r²SCAN+rVV10 predicts that the CaCu<sub>2</sub>Si (10-10) surface (space group P6<sub>3</sub>/mmc) (3.5 Å thick layer) has a surface energy of 1.62 J/m2.
r²SCAN+SOC gives the (11-20) surface of MgZnIn (space group P-6m2) (11.6 Å film) a surface energy of 0.66 J/m2.
SevenNet-l3i5 (machine-learned potential) predicts that the (001) surface of Mg5Pt2 (space group C2/c) (11.2 Å film) has a surface energy of 0.88 J/m2.
HISS gives the (11-20) surface of In4P3As (space group P3m1) (4.2 Å film) (remark: doubtful: it includes the strain energy of another functional's geometry) a surface energy of 0.54 J/m2.
HISS+SOC gives the (11-20) surface plane of silver gallium telluride (AgGaTe<sub>2</sub>) (space group R3m) (11.1 Å thick layer) (remark: doubtful: it includes the strain energy of another functional's geometry) a surface energy of 0.11 J/m2.
r²SCAN predicts that the Ta<sub>2</sub>CN (110) surface (space group Cmc2<sub>1</sub>) (12.4 Å thick layer) has a surface energy of 2.90 J/m2.
r²SCAN+SOC gives the YZrP<sub>2</sub> (11-20) surface (space group R-3m) (13.3 Å thick layer) (remark: doubtful: it includes the strain energy of another functional's geometry) a surface energy of 1.60 J/m2.
SevenNet-0 (machine-learned potential) predicts that the ScGeTaO<sub>6</sub> (100) surface (space group P4<sub>2</sub>nm) (9.3 Å thick layer) has a surface energy of 0.89 J/m2.